First-principles data

- Mn3SiBi2 (space group Amm2): r²SCAN+rVV10 magnetic moment 0.21 μB per atom
- Cu4 Mg1 Y1 (space group Cmmm): DFT (r2SCAN) magnetic moment 0.00 μB per atom